Computed values

crystal & symmetry & case & theory & remark & result \\
\hline
amorphous 4:1:1 indium-gallium-zinc oxide & - & In atom (with a share of the trapped electrons; neighbours O at 2.15, 2.20, 2.26, 2.37 and 2.51 Å; nearest metal Ga at 2.81 Å; 1.71 Å from the defect) at an O vacancy with one H 2.6 Å away (charge -1; as H on metal; the missing O was bonded to 3 In and 1 Zn; the metals nearest to the vacant site are Ga at 1.7 Å, In at 1.7 Å, In at 2.5 Å, In at 2.9 Å and Zn at 3.2 Å) & r2SCAN & such values missed their lab check, which had only other elements; a learned potential made the glass; metals trap two of the electrons, and in HSE06 such forms are almost never as stable as charge +1 & ¹¹⁵In quadrupolar coupling constant C_Q -190 MHz; asymmetry parameter η of the electric field gradient tensor 0.32 \\
Pt(111)/wz-Al$_{0.67}$Sc$_{0.33}$N(0001)/Pt(111) heterostructure under short-circuit conditions & - & 8 cation planes thick, ordered alloy with zigzag chains of the rarer cation, fcc Pt strained to fit the film, abrupt single-domain model, with Hf in place of all the outermost cations at its top interface & LDA on r2SCAN+rVV10 geometries & not checked against measurements; such voltages were far off in lab checks, mostly with the wrong sign & built-in potential at zero displacement field (top minus bottom electron barrier) -0.02 V \\
ZB GaAs & - & Hf-for-Ga substitution, charge 0, spin 1/2, about D2 symmetry, nucleus: As with 4 Ga at 2.45 to 2.46 Å, 6.2 Å from the atom with the most spin, mean of 4 alike & HSE06 & the isotropic part lacks core polarization; in a test radical the isotropic part was over 25% off the all-electron value & ⁷⁵As isotropic hfcc 7.23 MHz; b(⁷⁵As) (anisotropic hf term, A∥ = a + 2b) 0.53 MHz \\
α-quartz GeO$_2$ & P3$_1$21 & Hf-for-Ge substitution, charge +1, spin 1/2, about C1 symmetry, nucleus: Ge with 4 O at 1.71 to 1.85 Å, 1.85 Å from the atom with the most spin & r2SCAN on HSE06 geometries & - & ⁷³Ge quadrupolar coupling constant -53.4 MHz; local spin population from Voronoi analysis -0.011 electrons \\
missing N atom near the interface of a Si$_3$N$_4$ film on GaN(1-100) & - & 5.2 Å into the amorphous Si3N4 from interface 2, at a site bonded to 3 Si & HSE06 & one site in one model; its rebonding leaves an atom further out short of a bond; this method missed its lab check & Hubbard U of the defect level, U_eff, with q = +2 as the middle charge state -0.56 eV; Hubbard U of the defect level, U_eff, with q = +1 as the middle charge state 1.66 eV \\
F-modified hydroxylated m-HfO$_2$(-111) (2.3 terminal + 2.3 bridging OH/nm², 4.6 OH/nm² replaced by F) & - & recoil ejection of Hf from the surface, kick along the outward normal to the Hf atom, which has 5 Hf-O and 2 Hf-F bonds to the surface and lies 1.19 Å below the highest atom, 1.31 nm² cell at 0 K & r2SCAN+rVV10 on r2SCAN geometries & not checked against measurements & rigid dissociation energy for loss of neutral Hf (no atoms relaxed) 26.01 eV \\
sphalerite-type CdTe & - & Cu-for-Cd substitution, net spin 1 μB at charge 0 and 0 μB at charge -1 & r2SCAN & from an extrapolated curve; such barriers missed their lab check, and real ones can be far lower & ΔE$_b$ for hole capture, q = -1 (classical, from potential energy curves along the configuration coordinate) 0.09 eV \\
amorphous 3:1:2 indium-gallium-zinc oxide & - & O atom (bonded to 3 In and 1 Zn; 3.94 Å from the defect) at an O vacancy holding two H (charge 0; as two H on metals; the missing O was bonded to 2 In, 1 Ga and 1 Zn; nearest metals In at 2.0 Å, In at 2.2 Å, Ga at 2.3 Å, Zn at 2.8 Å and Ga at 3.3 Å) & r2SCAN & such values missed their lab check; a learned potential made the glass; includes a lasting rearrangement of the glass & nuclear quadrupole coupling constant C_Q of ¹⁷O 1.51 MHz; asymmetry parameter η of the electric field gradient tensor 0.24 \\